Computed values

According to HSE06 hybrid DFT, Ba6NO3F2 in C2/m has a density of states N(E) averaged over approximately EF ± 0.4 eV of 0.183 states/eV per atom.
According to DFT (PBEsol), monoclinic RuCu5 in Pm has a density of states N(E) averaged over approximately EF ± 0.4 eV of 0.527 states/eV per atom, a shear modulus (VRH average) of 63.94 GPa, a Young's modulus E in the Hill approximation of 172.5 GPa, a ν (Hill average) of 0.349, a polycrystalline longitudinal elastic wave velocity vl of 5.297 km s⁻¹ and an isotropic aggregate VS of 2.550 km s⁻¹.
According to r2SCAN+D3(BJ), triclinic PtPd3Te5Se3 in P1 has a density of states N(E) averaged over approximately EF ± 0.4 eV of 0.418 states/eV per atom and a formation energy referenced to the C2/m phases of PtPd3Te8 and PtPd3Se8 of 4.962 meV atom⁻¹.
According to r2SCAN+SOC, neutral antisite indium on the zirconium sublattice (In_{Zr}) (site 2 of 5) in tetragonal Zr12In3Ga in P4/mmm (supercell size: 32 atoms) has a density of states N(E) averaged over approximately EF ± 0.4 eV of 0.856 states/eV per atom.